When the cadmium tin telluride Cd4SnTe5 (space group R-3m) (on the lattice of Pb4SnTe5) is calculated with DFT-PBEsol, the minimum optical phonon frequency ω_min at the Γ point (imaginary modes negative) is -47.41 1/cm.